DFT results

* ordered Mg0.75Zn0.25Se (space group I-42m, No. 121): r2SCAN meta-GGA (remark: without LO-TO splitting) highest zone-center phonon frequency 309 cm-1